Simulation summary

crystal & symmetry & case & functional & remark & result \\
\hline
Si$_2$GeAl & No. 8 & - & rMS-RPBEl & - & mean atomic volume 17 Å³/atom \\
TiCo$_4$Ga & No. 216 & - & mBEEF & doubtful & DOS within ~0.2 eV of E$_F$ 0.672 states/eV per atom; spin polarization ratio near the Fermi energy -13.88 %; max. atomic spin moment m$_s$ 1.193 μ_B \\
yttrium orthoniobate & No. 13 & - & HSEsol+SOC & - & K$_0$ 171 GPa \\
GaBNP & Pmc21 & -1.2% uniaxial strain along [100] & DFT-PBEsol & - & strain energy per atom 1.634 meV per atom; σ (uniaxial, tension positive) -3.472 GPa \\
AuSnSb & F-43m & - & PBEsol+D3 & - & mean atomic volume 25 Å³/atom \\
HfNbSi & No. 46 & - & AM05 & - & DOS within ~0.2 eV of E$_F$ 0.590 states/eV per atom \\
Pb$_2$TiNbO$_6$ & No. 123 & - & DFT (r2SCAN) & without LO-TO splitting & ω$_{max}$(Γ) 617 cm⁻¹ \\
stannite Ag$_2$CdSnS$_4$ & - & - & DFT (r2SCAN) & - & mean atomic volume 25 Å³/atom \\